Computed values

r2SCAN predicts that Pb₅MgSe₃S₃ (P4/mmm) has an elastic constant C13 of 14.84 GPa, an elastic constant C33 of 109.4 GPa, an elastic constant C44 of 9.83 GPa, a Poisson's ratio (Hill average) of 0.300, a longitudinal speed of sound in a polycrystal of 3.387 km/s and a transverse speed of sound in a polycrystal of 1.811 km/s.
PBEsol gives Cd₄S₂SeTe (P-4m2) an elastic constant C13 of 47.39 GPa, an elastic constant C33 of 64.34 GPa, an elastic constant C44 of 21.60 GPa, a Poisson's ratio (Hill average) of 0.366, a longitudinal speed of sound in a polycrystal of 3.721 km/s and a transverse speed of sound in a polycrystal of 1.710 km/s.
LDA gives PtAuPb₂ (P-3m1) an elastic constant C13 of 76.23 GPa, an elastic constant C33 of 199.1 GPa, an elastic constant C44 of 29.82 GPa, a Poisson's ratio (Hill average) of 0.385, a longitudinal speed of sound in a polycrystal of 2.981 km/s and a transverse speed of sound in a polycrystal of 1.289 km/s.
PBEsol predicts that Eu3ScPt4 (P4/mmm) has an elastic constant C13 of 78.51 GPa, an elastic constant C33 of 149.8 GPa, an elastic constant C44 of 35.07 GPa, a largest spin moment on one atom of 6.676 μB, a Poisson's ratio (Hill average) of 0.350 and a longitudinal speed of sound in a polycrystal of 3.325 km/s.
PBEsol predicts that Pd₅Ni₂Sb (I4/mmm) has an elastic constant C13 of 173.5 GPa, an elastic constant C33 of 220.2 GPa, an elastic constant C44 of 90.49 GPa, a largest spin moment on one atom of 0.580 μB, a Poisson's ratio (Hill average) of 0.365 and a longitudinal speed of sound in a polycrystal of 4.866 km/s.
r2SCAN gives V₅CrFe₄ (P4/mmm) (remark: doubtful) an elastic constant C13 of 41.26 GPa, an elastic constant C33 of 252.3 GPa, an elastic constant C44 of 93.94 GPa, a largest spin moment on one atom of 2.571 μB, an orbital moment of the most magnetic element of 0.043 μB and a Poisson's ratio (Hill average) of 0.161.
PBEsol predicts that TaCo (P4/mmm) has an elastic constant C13 of 202.9 GPa, an elastic constant C33 of 346.6 GPa, an elastic constant C44 of 94.27 GPa, a Poisson's ratio (Hill average) of 0.383, a longitudinal speed of sound in a polycrystal of 4.729 km/s and a transverse speed of sound in a polycrystal of 2.059 km/s.
PBEsol gives SrLa₂Te₂F₄ (I4/mmm) an elastic constant C13 of 53.05 GPa, an elastic constant C33 of 104.8 GPa, an elastic constant C44 of 42.63 GPa, a Poisson's ratio (Hill average) of 0.271, a longitudinal speed of sound in a polycrystal of 4.523 km/s and a transverse speed of sound in a polycrystal of 2.537 km/s.
PBEsol gives PdCu₂Ag (P4/mmm) an elastic constant C13 of 151.6 GPa, an elastic constant C33 of 175.0 GPa, an elastic constant C44 of 89.18 GPa, a Poisson's ratio (Hill average) of 0.359, a longitudinal speed of sound in a polycrystal of 4.670 km/s and a transverse speed of sound in a polycrystal of 2.191 km/s.
PBEsol predicts that WCo₄Al₃ (I4/mmm) has an elastic constant C13 of 155.5 GPa, an elastic constant C33 of 315.6 GPa, an elastic constant C44 of 137.0 GPa, a largest spin moment on one atom of 0.750 μB, a Poisson's ratio (Hill average) of 0.279 and a longitudinal speed of sound in a polycrystal of 6.355 km/s.
r2SCAN gives BAl₂N₂As (P3m1) an elastic constant C13 of 67.34 GPa, an elastic constant C33 of 360.0 GPa, an elastic constant C44 of 92.30 GPa, a Poisson's ratio (Hill average) of 0.219, a longitudinal speed of sound in a polycrystal of 9.187 km/s and a transverse speed of sound in a polycrystal of 5.513 km/s.
r2SCAN predicts that Cd5OSe4 (I-4m2) has an elastic constant C13 of 52.60 GPa, an elastic constant C33 of 59.96 GPa, an elastic constant C44 of 18.51 GPa, a Poisson's ratio (Hill average) of 0.385, a longitudinal speed of sound in a polycrystal of 3.685 km/s and a transverse speed of sound in a polycrystal of 1.593 km/s.
rVV10 predicts that Mn₃FePd₄ (P4/mmm) (remark: not the ground state) has an elastic constant C13 of 128.8 GPa, an elastic constant C33 of 182.1 GPa, an elastic constant C44 of 79.83 GPa, a largest spin moment on one atom of 3.941 μB, a magnetocrystalline anisotropy (positive for an easy axis) of 0.012 meV/atom and a magnetocrystalline anisotropy per volume (positive for an easy axis) of 0.124 MJ/m³.
r2SCAN gives MgPd₂Ag (P4/mmm) an elastic constant C13 of 117.1 GPa, an elastic constant C33 of 143.8 GPa, an elastic constant C44 of 77.54 GPa, a Poisson's ratio (Hill average) of 0.345, a longitudinal speed of sound in a polycrystal of 4.475 km/s and a transverse speed of sound in a polycrystal of 2.175 km/s.
PBEsol gives InNi2Al (P4/mmm) an elastic constant C13 of 125.1 GPa, an elastic constant C33 of 200.6 GPa, an elastic constant C44 of 83.50 GPa, a Poisson's ratio (Hill average) of 0.324, a longitudinal speed of sound in a polycrystal of 5.362 km/s and a transverse speed of sound in a polycrystal of 2.735 km/s.
r2SCAN predicts that TiCr₂AlC₂ (P6₃/mmc) has an elastic constant C13 of 75.33 GPa, an elastic constant C33 of 329.0 GPa, an elastic constant C44 of 113.5 GPa, a largest spin moment on one atom of 1.802 μB, a Poisson's ratio (Hill average) of 0.199 and a longitudinal speed of sound in a polycrystal of 7.915 km/s.